Calculations on Cd3Se2Te (space group P3m1) (+2% biaxial strain in the (0001) plane) with PBEsol yield a lowest q = 0 optical phonon frequency ν_opt (minus sign if imaginary) of 27.63 cm-1.

Calculations on TiNF (space group F-43m) with rSCAN yield a lowest q = 0 optical phonon frequency ν_opt (minus sign if imaginary) of 200.8 cm-1.

Calculations on R8 silicon (space group R3̄) (at 2.5 GPa) with EDIP (force field) (remark: doubtful: it relaxed to a cell whose proportions differ from the given one's by over 8%) yield a lowest q = 0 optical phonon frequency ν_opt (minus sign if imaginary) of -56.79 cm-1.

Calculations on a two-dimensional structure of ScSb₃SeTe₅ with PBEsol yield a lowest q = 0 optical phonon frequency ν_opt (minus sign if imaginary) of 43.63 cm-1.

With MACE-MPA-0 (machine-learned potential), we obtain for tetragonal bismuth oxyselenide (Bi₂O₂Se) (space group I4/mmm) (at 4.5 GPa) a lowest q = 0 optical phonon frequency ν_opt (minus sign if imaginary) of 64.90 cm-1.

Calculations on orthorhombic WNbSi₂ (space group Pmc2₁) with MACE-MPA-0 (machine-learned potential) yield a lowest q = 0 optical phonon frequency ν_opt (minus sign if imaginary) of 34.69 cm-1.

With WC, we obtain for rhombohedral Zn₂AsI (space group R3m) a lowest q = 0 optical phonon frequency ν_opt (minus sign if imaginary) of 42.48 cm-1.

With PBE+D3(BJ), we obtain for trigonal ordered In₀.₂₅Ga₀.₇₅Se (space group P3m1) (-0.5% biaxial strain in the (0001) plane) a lowest q = 0 optical phonon frequency ν_opt (minus sign if imaginary) of 19.98 cm-1.

With EAM (force field), we obtain for trigonal Al₂Cu (space group P3̄m1) (+1.5% biaxial strain in the (11-20) plane) (remark: doubtful: it relaxed to a cell whose proportions differ from the given one's by over 8%) a lowest q = 0 optical phonon frequency ν_opt (minus sign if imaginary) of 96.97 cm-1.

With MACE-MPA-0 (machine-learned potential), we obtain for monoclinic Ta₂Ru₂PtCo₃ (space group C2/m) a lowest q = 0 optical phonon frequency ν_opt (minus sign if imaginary) of 39.45 cm-1.

With Tersoff (force field), we obtain for GeSi2 (space group I-4m2) (+1% biaxial strain in the (001) plane, other dimensions held) a lowest q = 0 optical phonon frequency ν_opt (minus sign if imaginary) of 148.8 cm-1.

Calculations on CdI2-type platinum diselenide (-2% biaxial strain in the (0001) plane) with PBE+D3(BJ) yield a lowest q = 0 optical phonon frequency ν_opt (minus sign if imaginary) of 164.0 cm-1.